Simulation summary

MoWF10 in P-1 by rVV10 → mean atomic volume 14 A^3/atom
Mg2SSe in P-4m2 by DFT (LDA) → mean atomic volume 24 A^3/atom
YPSe4 in P-1 by MACE-MPA-0+D3(BJ) (machine-learned potential) → G_Hill 10.87 GPa, Young's modulus (Voigt–Reuss–Hill average) 27.98 GPa, Voigt-Reuss-Hill Poisson ratio ν_VRH 0.287
LiBSe2 in I-42d, under 3 GPa by BLYP → lowest q = 0 optical phonon frequency ν_opt (minus sign if imaginary) 94.60 cm-1, average electronic part of the relative permittivity 6.030, directionally averaged long-wavelength refractive index 2.456, n_e − n_o 0.036